{"formula": "Sb2Se2S", "sg": "Pnma", "case": "(100) surface plane", "xc": "r2SCAN+rVV10", "surface energy [J/m²]": 0.2}
{"formula": "AlSe", "sg": "R3m", "case": "(11-20) surface plane", "xc": "r2SCAN+D4", "surface energy [J/m²]": 0.8}
{"formula": "NP-LaPdSn", "case": "(210) surface plane", "xc": "DFT-PBEsol", "surface energy [J/m²]": 1.0}
{"formula": "YCo3Ga2", "sg": "P6/mmm", "case": "(20-21) surface plane", "xc": "DFT (r2SCAN)", "surface energy [J/m²]": 1.7}
{"formula": "Sc4O4SeS2", "sg": "Amm2", "case": "(101) surface plane", "xc": "DFT (r2SCAN)", "remark": "may be polar", "surface energy [J/m²]": 0.8}
{"formula": "ordered GeTe0.25Se0.75", "sg": "R3m", "case": "(10-11) surface plane", "xc": "r2SCAN+rVV10", "remark": "may be polar", "surface energy [J/m²]": 0.3}
{"formula": "LiMg3Ga3", "sg": "Cmcm", "case": "(113) surface plane", "xc": "DFT (r2SCAN)", "surface energy [J/m²]": 0.7}
{"formula": "BaY2NiO5", "sg": "Immm", "case": "(010) surface plane", "xc": "r2SCAN+U", "surface energy [J/m²]": 1.1}